{"compound": "Nb₂SrBa₃O₉", "space_group": "P-3m1", "system": "+3% uniaxial strain along [11-20]", "method": "PBEsol", "lowest optical phonon frequency at Γ (imaginary shown as negative) [1/cm]": -117.2, "orientationally averaged electronic relative permittivity εr,∞": 4.604, "long-wavelength refractive index n∞ averaged over polarisation directions": 2.146}
{"compound": "SrBaAsI", "space_group": "R3m", "system": "-0.8% biaxial strain in the (11-20) plane", "method": "PBEsol", "lowest optical phonon frequency at Γ (imaginary shown as negative) [1/cm]": 58.66}
{"compound": "ZnHg₂", "space_group": "P-3m1", "method": "PBEsol", "lowest optical phonon frequency at Γ (imaginary shown as negative) [1/cm]": 43.57}
{"compound": "PtAu₅", "space_group": "P4/mmm", "method": "PET-OMAD-S (machine-learned potential)", "lowest optical phonon frequency at Γ (imaginary shown as negative) [1/cm]": 36.35}
{"compound": "NiCoLaB₂", "space_group": "I-4m2", "method": "PBEsol", "lowest optical phonon frequency at Γ (imaginary shown as negative) [1/cm]": 124.8, "phonon contribution to the basal-plane electrical resistivity at room temperature [μΩ·cm]": 20.28, "c-axis resistivity due to electron-phonon scattering at room temperature [μΩ·cm]": 11.14, "electron-phonon coupling constant λ": 0.249, "electronic mean free path ℓ at room temperature [nm]": 9.145}
{"compound": "Nb₂TaS₆H₃", "space_group": "Cm", "method": "rVV10", "lowest optical phonon frequency at Γ (imaginary shown as negative) [1/cm]": 136.1}
{"compound": "SrMg2Zn2", "space_group": "I4/mmm", "method": "PBEsol", "lowest optical phonon frequency at Γ (imaginary shown as negative) [1/cm]": 98.51, "phonon contribution to the basal-plane electrical resistivity at room temperature [μΩ·cm]": 10.66, "c-axis resistivity due to electron-phonon scattering at room temperature [μΩ·cm]": 9.701, "electron-phonon coupling constant λ": 0.360, "electronic mean free path ℓ at room temperature [nm]": 10.11}
{"compound": "LaTeF", "space_group": "P6₃/mmc", "method": "r²SCAN", "lowest optical phonon frequency at Γ (imaginary shown as negative) [1/cm]": 75.84, "average lattice thermal conductivity at room temperature [W m-1 K-1]": 4.923, "basal-plane (⊥ c) lattice thermal conductivity at room temperature [W m-1 K-1]": 4.536, "c-axis lattice thermal conductivity at room temperature [W m-1 K-1]": 5.698, "κl,avg (300 K, no isotope scattering) [W m-1 K-1]": 5.048}